First-principles data

Task: estimate the r²SCAN result for RbK2AgO2 (space group Pnnm).
Answer: distance between the nearest silver and oxygen atoms 2.02 Å, distance between the nearest potassium and oxygen atoms 2.57 Å and distance between the nearest rubidium and oxygen atoms 2.99 Å

Q: What does r²SCAN give for ZrCo2Ga3 (space group P6/mmm)?
A: The real relative permittivity (n² − k²) at 633 nm is 1.2 and the imaginary part of the dielectric function at 633 nm is 18.